Simulation summary

KMn4NCl6 (space group Pm) was studied in r2SCAN+U, where its magnetic moment equals 0.0 μB/atom.

Within r2SCAN+rVV10, double perovskite Cs$_2$AgAsCl$_6$ is found to have a magnetic moment of 0.0 μB/atom.